Formula & Symmetry & Case & Method & Mean Al–O distance (defect Al to 4 O neighbours) [Å] & net spin magnetic moment [μB] \\
\hline
cubic Y₂O₃ & Ia-3 & aluminum-on-yttrium substitution, q = -1, C1 with pseudo-C2 symmetry & r2SCAN & 1.860 & 1 \\